| crystal | space group | case | functional | remark | result |
|---|---|---|---|---|---|
| copper cadmium aluminum sulfide (CuCdAlS3) | Cm | Cd_Al^0 center, vs. pure elements, 36 atoms/cell | DFT (r2SCAN) | doubtful: it includes the strain energy of another functional's geometry | defect formation energy 2.0 eV |
| TaPt2SeS4Te | Cm | - | rev-vdW-DF2 | - | volume 21 Å³/atom |
| neptunium nickel silicide (NpNi2Si2) | I4/mmm | C_i^0 center, calculated in a cell of 40 atoms | hybrid DFT (HSE06) | doubtful: the result may have an error that comes from the set-up or the analysis | largest spin moment on one atom 3.355 μB |
| niobium vanadium silicide (Nb4VSi3) | C2/c | - | rev-vdW-DF2 | - | density of states within about 0.4 eV of the Fermi level 0.616 states/eV per atom |
| Zr-Mo-Rh compound Zr5MoRh4 | P4/mmm | - | r2SCAN+SOC | - | density of states within about 0.2 eV of the Fermi level 0.769 states/eV per atom |
| Sr5CaSSe3Te2 | Cm | - | SevenNet-0 (machine-learned potential) | - | transverse speed of sound in a polycrystal 2.134 km/s; elastic Debye temperature 222.2 K |
| W3MoS3Se5 | P3m1 | P_Se center (site 1 of 5), substitution level 1/15 | PBE0 | - | theoretical widest gap near the Fermi level 0.435 eV; theoretical gap between filled and empty levels 0.000 eV |
| AlN | F-43m | Li substituting for Al, 1 in 27 | DFT (r2SCAN) | - | lattice constant a 4.379 Å; mean distance from the doped site to its 4 nearest neighbours 2.054 Å; change in volume per atom 0.645 % |
| Mg-Au-Ag-Al compound MgAu2AgAl2 | P-3m1 | (10-10) slab, 11.6 Å thin film | PET-MAD-S 1.6 (machine-learned potential) | - | surface energy 1.2 J/m2 |
| Hf5S2Se6Te2 | P3m1 | P_Te center (site 1 of 2), substitution level 1/6 | MS-PBEl | doubtful: it includes the strain energy of another functional's geometry | substitution energy 1.0 eV |
| Mo-Ru-Ni compound Mo3Ru2Ni | P-6m2 | (11-20) slab, 8.2 Å thin film | DFT (r2SCAN) | - | mean distance to the nearest neighbour 2.520 Å; distance between the film's outermost nuclei 6.647 Å; shortest distance between two atoms 2.326 Å |
| La2Zr2O7 | Fd-3m | Sb substituting for Zr, 1 in 8 | DFT (r2SCAN) | - | net spin moment of the cell 1 μB; largest spin moment on one atom 0.207 μB |
| indium vanadate-I | - | Nb_In center (site 2 of 2), substitution level 1/4 | hybrid DFT (HSE06) | - | theoretical widest gap near the Fermi level 1.996 eV; theoretical gap between filled and empty levels 1.509 eV; net spin moment of the cell 2 μB; largest spin moment on one atom 0.707 μB |
| wurtz-stannite Cu2CdSiS4 | - | Co_Cd center, substitution level 1/4 | r2SCAN+rVV10 | doubtful: it includes the strain energy of another functional's geometry | substitution energy 0.7 eV |
| Y-Ir-Zn compound YIrZn4 | F-43m | V_Zn^0 center, vs. pure elements, 24 atoms/cell | DFT (r2SCAN) | - | defect formation energy 1.6 eV |
| beryllium tin lead antimonide (Be2SnPbSb4) | I-4 | - | PET-OMAD-S (machine-learned potential) | - | bulk modulus 49 GPa |
| TaMnNi6 | P4/mmm | - | DFT (LDA) | - | net moment 0.5 μB/atom |
| Co4AsSb3 | Pmm2 | - | BLYP | - | density of states within about 0.4 eV of the Fermi level 0.723 states/eV per atom |
| MnCo2Ga8 | Cmmm | (110) surface, 6.4 Å film | DFT (PBEsol) | - | mean distance to the nearest neighbour 2.379 Å; distance between the film's outermost nuclei 5.022 Å; shortest distance between two atoms 2.328 Å |
| Y-Pd-Sn compound Y3Pd2Sn3 | P-62m | (10-10) slab, 19.6 Å thin film | DFT (r2SCAN) | - | surface energy 1.3 J/m2 |
| Ga4Al2AsSb5 | C2 | - | PET-OMAD-S (machine-learned potential) | - | lowest optical phonon at the zone centre (negative if imaginary) 54.35 cm⁻¹ |
| Sn2S3Se | C2/m | freestanding sheet, 2-layer-thick film | TASK | - | theoretical band gap 1.8 eV |
| GdOs2 | P63/mmc | (10-10) surface, 13.7 Å film | DFT (r2SCAN) | - | density of states within about 0.2 eV of the Fermi level 0.877 states/eV per atom; spin polarisation near the Fermi level 16.64 %; largest spin moment on one atom 7.248 μB |
| magnesium beryllium zinc oxide (MgBeZn2O4) | I-42m | Au_Mg center, substitution level 1/4 | DFT (PBEsol) | doubtful | net spin moment of the cell 0.111 μB; largest spin moment on one atom 0.039 μB |
| Sc-Fe-Co-Ag compound Sc6FeCoAg4 | Amm2 | - | DFT (r2SCAN) | - | density 6.199 g/cm³; mean distance to the nearest neighbour 2.767 Å; lattice constant a 6.820 Å; lattice constant b 4.636 Å; lattice constant c 13.83 Å; mean distance from Co to its 8 nearest neighbours 2.761 Å |
| barium metavanadate | P2_1/c | (010) slab, 7.9 Å thin film | LDA+U | - | electron affinity 3.8 eV |
| Fe-Co-Ni compound Fe3Co2Ni5 | P2/m | - | DFT (PBEsol) | - | theoretical band gap 0.0 eV |
| Mo2Rh5Co | Amm2 | neutral Mo-on-Rh antisite (site 2 of 3), 32-atom cell | DFT (r2SCAN) | - | density of states within about 0.4 eV of the Fermi level 0.675 states/eV per atom; spin polarisation near the Fermi level 2.62 %; net spin moment of the cell 5.851 μB; largest spin moment on one atom 1.672 μB |
| Nb-Pd compound NbPd2 | Immm | W_Nb center, 20% W-doped | r2SCAN+SOC | - | density of states within about 0.4 eV of the Fermi level 0.587 states/eV per atom |
| Cd2Zn3S2Se3 | Imm2 | - | DFT (r2SCAN) | - | hole mass (harmonic mean over directions) 0.353 m_e |
| LaCO | C2/m | (010) slab, 7.9 Å thin film | DFT (LDA) | doubtful: it includes the strain energy of another functional's geometry | surface energy 0.9 J/m2 |
| Ti-Ru-Rh-Al compound Ti2Ru3RhAl2 | Pmm2 | V_Rh^0 center, calculated in a cell of 32 atoms | DFT (r2SCAN) | - | mean outward shift of the defect site's first shell of neighbours -0.027 Å; largest shift of a host atom 0.059 Å |